crystal  symmetry  theory  remark  result
LaMg4Cu2  No. 65  r²SCAN  -  ε″ (interband, 0.5 eV) 96; ε″ (interband, 0.75 eV) 49; ε″ (interband, 1 eV) 26; ε″ (interband, 1.25 eV) 27; ε″ (interband, 1.5 eV) 22; ε″ (interband, 2 eV) 14
CaLa3Ir  No. 5  r²SCAN  -  Ca 3d PDOS at EF (states/eV/Ca atom) 0.43; La 5d PDOS at EF (states/eV/La atom) 1.07; La 4f PDOS at EF (states/eV/La atom) 0.090; Ir 5d PDOS at EF (states/eV/Ir atom) 0.16
Sr2Rh5Cu12  No. 166  r²SCAN  -  minimum rhodium–copper bond distance d_min 2.50 Å; nearest-neighbour Rh–Rh distance 2.51 Å; minimum strontium–rhodium bond distance d_min 3.11 Å
Ba2Gd2Co4O11  No. 10  r2SCAN+U  -  elastic stiffness C11 247 GPa; elastic stiffness C12 83.2 GPa; elastic stiffness C13 80.5 GPa; elastic stiffness C22 264 GPa; elastic stiffness C23 129 GPa; elastic stiffness C33 244 GPa
KCuTcCl6  No. 163  r2SCAN+rVV10  -  energy separation to the next valence band of the same spin 0.00 eV
GdTaO4  I41/a  r²SCAN  -  hull distance 16 meV per atom; cohesive energy 7.39 eV/atom; density ρ 8.72 g/cm³; ΔEf with SOC -3.493 eV/atom
La2ZnRuO6  No. 11  r²SCAN  -  electron density-of-states effective mass 6.4 m0; effective DOS Nc (T = 300 K) 4e+20 cm⁻³; separation between the lowest conduction band and the next one of the same spin 0.01 eV; effective mass of a hole (m*h) 5.4 m0; mdh* 9.0 m0; valence band effective density of states Nv at 300 K 6.8e+20 cm⁻³
Pm6WO12  No. 148  r²SCAN  4f levels left out  hull distance 0.0 meV per atom; density ρ 7.34 g/cm³; ΔEf with SOC -3.473 eV/atom
CuTa2S4  No. 156  r2SCAN+rVV10  -  copper electric field gradient (Vzz) -4.34 ×10²¹ V/m²; asymmetry parameter of the electric field gradient at Cu 0.00; unsigned quadrupole coupling constant (QCC) of Cu 23.1 MHz; position of the highest-frequency peak in the copper NQR spectrum 11.5 MHz
SnP2O6  No. 14  r2SCAN+rVV10  -  Bader volume averaged over Sn sites 24.0 Å³; Bader volume averaged over P sites 2.9 Å³; Bader volume averaged over O sites 16.4 Å³
Mg2Pd9Sn  No. 123  r²SCAN  -  Pd 4d PDOS at EF (states/eV/Pd atom) 0.92; Sn 5s PDOS at EF (states/eV/Sn atom) 0.15; Sn 5p PDOS at EF (states/eV/Sn atom) 0.22
Sc4ZrPd  No. 123  r²SCAN  -  small-sphere absorption in water over the 400–700 nm range 23 μm²/μm³; small-sphere absorption in water over the 700–1350 nm range 6.1 μm²/μm³
CaSc2Ag3  No. 123  r²SCAN  -  minimum scandium–silver bond distance d_min 2.90 Å; minimum calcium–silver bond distance d_min 3.23 Å
V12CrGa3  Pmmm  r²SCAN  -  rigidity modulus 79.2 GPa; E 206 GPa; Poisson's ratio σ 0.30; density ρ 6.78 g/cm³; bulk modulus under hydrostatic loading 172 GPa; elastic anisotropy index Aᵁ 0.14
SrIn2Ga2  I4/mmm  r²SCAN  -  minimum indium–gallium bond distance d_min 2.77 Å; minimum strontium–indium bond distance d_min 3.62 Å
K8As2Te  Immm  r2SCAN+rVV10  -  enthalpy of formation -0.7 eV/atom